Simulation summary

Crystal; Symmetry; Theory; Remark; Result
TiMnO4; P21/c; PBEsol; doubtful; hole effective mass (harmonic mean over directions) 1.817 m_e
Yb4Bi2O; I4/mmm; PBEsol; 4f levels left out; "hole effective mass (harmonic mean over directions) 0.123 m_e; isotropic shear modulus μ (Hill approximation) 36.98 GPa; Hill-averaged Young's modulus 91.00 GPa; elastic stiffness c11 124.5 GPa; elastic stiffness c12 24.61 GPa"